Computed values

Compound & Space group & Method & Result \\
\hline
Cu2GaSe3 & Cc & DFT-r2SCAN & electrons per atom (filled shells, Cu 3d) 9.7; band centre from the Fermi level (filled shells, Cu 3d) -2.20 eV; electrons per atom (filled shells, Ga 4s) 1.1; band centre from the Fermi level (filled shells, Ga 4s) -7.55 eV; electrons per atom (filled shells, Ga 4p) 1.7; electrons per atom (filled shells, Se 4p) 4.7 \\
La$_{3}$Ir$_{2}$In$_{3}$ & C2/m, No. 12 & DFT-r2SCAN & mean Bader basin volume (La) 24.0 Å³; mean Bader basin volume (Ir) 25.7 Å³; mean Bader basin volume (In) 29.2 Å³ \\